Task: estimate the GGA-PBEsol result for BaVN$_3$ (space group Cmcm).
Answer: volume 15.2 Å3/atom

Q: What does optB88-vdW give for Ba$_3$As$_2$P (space group P$\bar{6}$2m)?
A: The volume is 35.2 Å3/atom.